DFT results

Within r²SCAN+rVV10, MnAl (manganese aluminum) (space group No. 221) (remark: doubtful) is found to have an electronic DOS in a window of about ±0.2 eV centered on the Fermi energy of 0.516 states/eV per atom, a Fermi-surface average of v_F of 5.412 10⁵ m/s and a degree of spin polarisation around E_F of -38.63 %.
Within PW91, an atomically thin sheet of HfSSe (remark: doubtful) is found to have an EA of 5.11 eV.
Within PBE, SnGeO4 (space group No. 65) (+1% uniaxial deformation along [001]) is found to have a unit-cell edge length a of 6.497 angstrom, a b of 6.626 angstrom, a cell parameter along the c axis of 3.114 angstrom, a crystal density of 6.325 g/cm^3, a mean nearest-neighbour distance of 1.952 angstrom and a shortest center-to-vertex distance in the Sn coordination polyhedron of 2.058 angstrom.
G-phase Ta6Co16Ge7 was studied in PBE, where its enthalpy of formation equals -0.31 eV/atom.
CrMn3Te4 (space group No. 12) was studied in LDA, where its enthalpy of formation equals 0.11 eV/atom.
Within PBE, In2PbP2 (space group No. 63) is found to have an enthalpy of formation of 0.02 eV/atom.
LaSc3N4 (space group No. 65) was studied in PBE, where its crystal density equals 5.140 g/cm^3, its mean nearest-neighbour distance equals 2.320 angstrom, its unit-cell edge length a equals 6.733 angstrom, its b equals 9.485 angstrom, its cell parameter along the c axis equals 3.337 angstrom and its average distance from the La site to its 6 nearest neighbors equals 2.474 angstrom.
CdZn2P2 (space group No. 111) (at a pressure of 15 GPa) was studied in WC, where its mean atomic volume equals 16.9 A^3/atom.
Within PBEsol, L12 Fe3Ni (space group Pm-3m) (+0.5% uniaxial strain along [001]) is found to have a magnetization M of 1.51 Bohr magnetons per atom.
Within PBE, TiNb2N3 (space group No. 12) (biaxially strained by -2.4% in the (001) plane) is found to have an electronic DOS in a window of about ±0.4 eV centered on the Fermi energy of 0.434 states/eV per atom, a strain energy of 17.27 meV per atom and an avg. in-plane stress (+ = tension) of -11.20 GPa.
Hf2AlTiC4 (space group No. 47) (+0.5% uniaxial deformation along [100]) was studied in PBE, where its electronic DOS in a window of about ±0.2 eV centered on the Fermi energy equals 0.331 states/eV per atom.
Li2SnGa2As (space group No. 156) was studied in PET-OMAD-S (machine-learned potential) (remark: without LO-TO splitting), where its highest Γ-point phonon frequency equals 253 cm-1.